orthorhombic Hf$_{2}$ZrRu$_{3}$Ge$_{2}$Si [Amm2] by DFT (r2SCAN) (remark: doubtful: the cell and its end members may not have kept one structure) -> ΔE$_{mix}$ vs. P$\bar{6}$2m Hf$_{3}$Ru$_{3}$Ge$_{2}$Si and P$\bar{6}$2m Zr$_{3}$Ru$_{3}$Ge$_{2}$Si 0.210 meV/atom